Computed values

At the HSE06 on r2SCAN geometries level, an In atom (bonded to 6 O; 3.04 Å from the defect) at interstitial H (charge -1; as a hydroxyl; nearest metals Zn at 2.5 Å, Zn at 2.7 Å, In at 2.8 Å, In at 2.8 Å and In at 3.0 Å) in amorphous In-Zn oxide (In:Zn = 1:1) (remark: such values missed their lab check, which had only other elements; a learned potential made the glass; it may ionize in a larger cell; metals trap two of the electrons, and in HSE06 such forms are almost never as stable as charge +1) shows a ¹¹⁵In NQCC (C_Q) of -200 MHz.
According to r2SCAN with semicore states, an In atom (bonded to 6 O at 2.15 to 2.21 Å) in indium gallium oxide (amorphous, 3 In per 1 Ga) (pristine, quenched model 8) (remark: such values missed their lab check, which had only other elements; a learned potential made the glass; the sign means little, as η is near 1) has a ¹¹⁵In NQCC (C_Q) of -114 MHz.